DFT results

Within r²SCAN+rVV10, the etch step (*N)2SiF2 + CHF3(g) → (*N)SiF3 + *N(CHF2) (CHF3 breaking the Si-N back bond; once the site has reacted with 1 HF) on amorphous Si3N4 with 4.3 F and 4.3 NH per nm² (at the Si that starts bonded to F at 1.58, F at 1.58, N at 1.72 and N at 1.74 Å, whose 1.72 Å bond breaks, 1.16 nm² cell) (remark: its edge-sharing tetrahedra may be unusually reactive; one patch of a glass that a learned potential made; one site of one small amorphous model; the surface is metastable, as it has a lower form) is found to have a ΔZPE_rxn (separated reactants → product) of 0.05 eV. Within LAK on r²SCAN geometries, an O atom (bonded to 1 In, 1 Ga and 1 Zn; 2.84 Å from the defect) at an O vacancy holding one H (charge +1; as H on metal; the missing O was bonded to 2 In, 1 Ga and 1 Zn; nearest metals Ga at 2.0 Å, In at 2.3 Å, In at 2.5 Å, Zn at 2.5 Å and In at 3.4 Å) in amorphous In-Ga-Zn-O (In:Ga:Zn = 5:1:3) (remark: such values missed their lab check; a learned potential made the glass) is found to have a ¹⁷O quadrupole coupling constant (C_Q) of 4.68 MHz. Within r2SCAN, a Zn atom (bonded to 5 O; 2.81 Å from the defect) at interstitial H (charge +1; as a hydroxyl; nearest metals In at 2.4 Å, In at 2.8 Å, Zn at 2.8 Å, In at 2.8 Å and In at 2.9 Å) in amorphous In-Ga-Zn oxide (In:Ga:Zn = 3:1:1) (remark: such values missed their lab check; a learned potential made the glass) is found to have a nuclear quadrupole coupling constant C_Q of ⁶⁷Zn of 25.3 MHz and an electric-field-gradient (EFG) asymmetry η of 0.75. SiHBr3 on W(110) was studied in rev-vdW-DF2 (remark: this method missed its lab check on binding energies; some starts fell apart, so it may be short-lived), where its adsorption Gibbs free energy ΔG_ads(T, p) at T = 200 °C and p = 10 Pa, harmonic approximation equals 0.34 eV, its adsorption Gibbs free energy ΔG_ads(T, p) at T = 300 °C and p = 10 Pa, harmonic approximation equals 0.59 eV and its adsorption Gibbs free energy ΔG_ads(T, p) at T = 400 °C and p = 10 Pa, harmonic approximation equals 0.84 eV. The reaction Hf(CH3CN)* + 4 F* → Hf vacancy + HfF4(CH3CN)(g) at a top Hf atom (originally bonded to already come out onto the surface, 6.3 Å from its site, and has 6 F) on fluorinated monoclinic HfO2(-111) surface at a F coverage of 18.3 nm⁻² (in a rebuilt form of the surface, 1.31 nm² cell) was studied in RPBE//r²SCAN+rVV10 (remark: not checked against measurements; the surface has many rebuilt forms, and lower ones may exist; the surface is metastable, as it has a lower form), where its energy required for desorption of the etch product equals 0.22 eV. C on O's site in a stack of amorphous HfO2 between TiN(001) electrodes with 5.2 more O per nm² (in the electrode's outer plane at interface 1, at a site bonded to 1 Hf + 1 Ti, 8.6×10¹³ per cm²) was studied in LAK (remark: one site in one model; the defect moves or rebonds away from this site; includes a wider rearrangement of the stack; only its sign was checked against measurements), where its change in electron barrier height, ΔΦB,n (positive = higher EWF) equals -0.14 eV. Within PBEsol with a finer k-mesh on r²SCAN+rVV10 geometries, a shorted capacitor of polar (Pca21) Hf0.5Zr0.5O2 (001) between Mo(110) electrodes (8 cation planes thick, ordered alloy, at -2% biaxial strain, bcc Mo strained to fit the film, abrupt single-domain model, polarization counted from cubic fluorite) (remark: the same calculation in r2SCAN+rVV10 missed its lab check; includes any change in the interface's bonding) is found to have an electron barrier change ΔΦn upon polarization switching (away from the electrode minus toward it) of -0.05 eV. Within RPBE on rescaled PBEsol geometries, cobalt disilicide (331) (fluorite structure, unreconstructed, terrace ending in a whole Si-Co-Si layer, vicinal to (111), lowest-energy edge termination in PBEsol at midway chemical potentials, whose least coordinated atom is Co with 6 neighbours, stoichiometric) (remark: not checked against measurements) is found to have a WF of 4.79 eV. the reaction Ir(MeCp)(cod)* + H* → Ir(cod)* + MeCpH* on Ir(211) (MeCpH: 1-methylcyclopentadiene, cod: 1,5-cyclooctadiene) was studied in RPBE//rev-vdW-DF2 (remark: a much lower path may exist), where its ΔE‡ from the separately adsorbed reactants equals 1.55 eV. Within scalar-relativistic Hartree-Fock, an isolated pair of neutral Cd and Lu atoms (lowest electronic state found, classical scattering by the repulsive part of the potential, by centre-of-mass energy) (remark: not checked against measurements) is found to have a σm at 100 eV of 5.31 Å², a σm at 300 eV of 3.37 Å², a σm at 1000 eV of 1.96 Å² and a σm at 3000 eV of 1.11 Å². Within r2SCAN, cubic silicon (Fd-3m) (in tension along [221], other stresses relaxed) is found to have a Cauchy stress at 15% tensile strain of 19.6 GPa, a Cauchy stress at 17.5% tensile strain of 21.1 GPa, a Cauchy stress at 20% tensile strain of 22.0 GPa, a Cauchy stress at 22.5% tensile strain of 22.2 GPa, a Cauchy stress at 25% tensile strain of 22.1 GPa and a Cauchy stress at 27.5% tensile strain of 16.0 GPa. Within HSE06 on r²SCAN geometries, a Zn atom (bonded to 4 O; 3.24 Å from the defect) at interstitial H (charge -1; as a hydroxyl; nearest metals Zn at 2.4 Å, Zn at 2.4 Å, Zn at 2.5 Å, In at 2.7 Å and Ga at 2.8 Å) in glassy InGaZnO4 (remark: such values missed their lab check; a learned potential made the glass; metals trap two of the electrons, and in HSE06 such forms are almost never as stable as charge +1; includes a lasting rearrangement of the glass) is found to have a nuclear quadrupole coupling constant C_Q of ⁶⁷Zn of 28.2 MHz.